surface reaction CH₃CH* + O* ⟶ CH₂CH* + OH* on the Ir(211) slab by harmonic transition-state theory on RPBE//rev-vdW-DF2 → log10(kf/s⁻¹) at 200 °C, per site at unit coverages -5.5, log10(kf/s⁻¹) at 300 °C, per site at unit coverages -2.3, log10(kf/s⁻¹) at 400 °C, per site at unit coverages -0.1, log10 of the site-normalized backward rate constant in s⁻¹ at unit coverages, 300 °C -2.8
reaction Ru(cymene)* → Ru(cyclo[C(C(CH3)2)CHCHC(CH3)CHCH])* + H* on Ru(0001), cymene: p-cymene by harmonic transition-state theory on RPBE//rev-vdW-DF2 → log10(kf/s⁻¹) at 200 °C 0.5, log10(kf/s⁻¹) at 300 °C 2.8, log10(kf/s⁻¹) at 400 °C 4.4, log10 of the site-normalized backward rate constant in s⁻¹ at unit coverages, 300 °C 7.7
surface reaction MoI₄* + Si* → MoI₃* + SiI* on the Si-terminated Mo₃Si(110) surface by harmonic transition-state theory on rev-vdW-DF2 (remark: this method missed its lab check on barriers; only an estimate, as no saddle converged) → log10(kf/s⁻¹) at 200 °C, per site at unit coverages 7.9, log10(kf/s⁻¹) at 300 °C, per site at unit coverages 8.7, log10(kf/s⁻¹) at 400 °C, per site at unit coverages 9.3, log10 of the site-normalized backward rate constant in s⁻¹ at unit coverages, 300 °C 4.4
the reaction SiHCH3* → SiCH3* + H* on Si-terminated CoSi2(111) by harmonic transition-state theory on rev-vdW-DF2 (remark: this method missed its lab check on barriers; the barrier may be too low, as DFT didn't follow the whole path) → log10(kf/s⁻¹) at 200 °C 4.4, log10(kf/s⁻¹) at 300 °C 5.9, log10(kf/s⁻¹) at 400 °C 6.9, log10 of the site-normalized backward rate constant in s⁻¹ at unit coverages, 300 °C 3.7